formula & symmetry & functional & result \\
\hline
EuAl2Se2S2 & Cccm, no. 66 & r2SCAN+rVV10 & local magnetic moment on Eu 6.91 Bohr magnetons \\
Ag3ReI2Br6 & C2/m, no. 12 & r2SCAN+rVV10 & density of states at the Fermi level with spin-orbit coupling 0.39 per eV per atom \\
Y2Pd3CuSi4 & P-4m2, no. 115 & r²SCAN & CIE L* 75; redness (a*) 1; CIELAB b* 8; chroma in the CIE L*a*b* colour space 8 \\
K2Fe2(SO4)3 & P2_12_12_1, no. 19 & r2SCAN+U & formation enthalpy -1.83 eV/atom \\